PBE predicts that the Al(Mg) defect (site 3 of 3) in F₈Mg₃Zn (space group Pmmm, No. 47) (1 out of 9) (remark: doubtful) has a total magnetic moment per cell of 0.159 Bohr magnetons and a largest single-site spin moment (m_max) of 0.021 Bohr magnetons.
PBE gives the Va(Al)⁰ defect (6-fold site) in mullite-type Al₄Bi₂O₉ (periodic cell with 30 atoms) (remark: doubtful: the moment doesn't fit the electron count, so bands are partly filled on this k-mesh) a total magnetic moment per cell of 2.629 Bohr magnetons and a largest single-site spin moment (m_max) of 0.440 Bohr magnetons.
r²SCAN predicts that the Va(Si)⁰ defect (site 1 of 2) in GeO₈Si₂Sn (space group Cmm2, No. 35) (periodic cell with 24 atoms) has a total magnetic moment per cell of 3.998 Bohr magnetons and a largest single-site spin moment (m_max) of 0.581 Bohr magnetons.
PBEsol gives the Va(Al)⁰ defect in AlGaMgO₄ (space group Imma, No. 74) (periodic cell with 28 atoms) a total magnetic moment per cell of 3.001 Bohr magnetons and a largest single-site spin moment (m_max) of 0.393 Bohr magnetons.
PBE+D3(BJ) predicts that Sn substituting for Mo (next to 3 S and 3 Se) in Mo2SSe3 (space group P-3m1) (1 in 12) (remark: doubtful) has a total magnetic moment per cell of 0.169 Bohr magnetons and a largest single-site spin moment (m_max) of 0.050 Bohr magnetons.
PBE gives the Va(Mg)⁰ defect (site 2 of 2) in Mg₃O₅Zn₂ (space group R3̄m, No. 166) (periodic cell with 40 atoms) a total magnetic moment per cell of 2 Bohr magnetons and a largest single-site spin moment (m_max) of 0.213 Bohr magnetons.
LDA predicts that the C(N) defect (next to 5 Sc and 1 Y) in N₃Sc₂Y (space group I4/mmm, No. 139) (1 out of 15) (remark: doubtful) has a total magnetic moment per cell of 0.481 Bohr magnetons and a largest single-site spin moment (m_max) of 0.138 Bohr magnetons.
AM05 gives the Cu(Ni) defect in layered perovskite potassium tetrafluoronickelate(II) (1 out of 4) a total magnetic moment per cell of 1 Bohr magnetons and a largest single-site spin moment (m_max) of 1.506 Bohr magnetons.
mBJ predicts that As substituting for Se in 2H-WSe2 (space group P63/mmc) (under +4.5% of biaxial strain in the (0001) plane, 1 in 16) (remark: doubtful) has a total magnetic moment per cell of 0.205 Bohr magnetons and a largest single-site spin moment (m_max) of 0.033 Bohr magnetons.
PBEsol predicts that the C(N) defect (site 3 of 5) in Al₂B₂GaN₅ (space group R3m, No. 160) (with 20% carbon) (remark: doubtful) has a total magnetic moment per cell of 0.209 Bohr magnetons and a largest single-site spin moment (m_max) of 0.099 Bohr magnetons.
r²SCAN predicts that the P(O) defect (site 1 of 2) in GeO₄Si (space group C222₁, No. 20) (1 out of 16) has a total magnetic moment per cell of 1 Bohr magnetons and a largest single-site spin moment (m_max) of 0.365 Bohr magnetons.
PBE gives the Cᵢ⁰ defect in C₈Si₇Sn (space group Pm, No. 6) (periodic cell with 32 atoms) (remark: doubtful: the moment doesn't fit the electron count, so bands are partly filled on this k-mesh) a total magnetic moment per cell of 1 Bohr magnetons and a largest single-site spin moment (m_max) of 0.159 Bohr magnetons.